First-principles data

Compound, Symmetry, Theory, ΔE_f [eV per atom]
Bi₂Se₂S, R3̄m, DFT (r2SCAN), -0.43
KBa₂Mg₂Mn₃As₅, P4/nmm, r2SCAN+rVV10, -0.97
Cd5In2Sn5O18, P21/m, DFT (r2SCAN), -1.65
Sc₃Hf₆Ti₃AsTe₂₃, P31m, DFT (r2SCAN), -0.91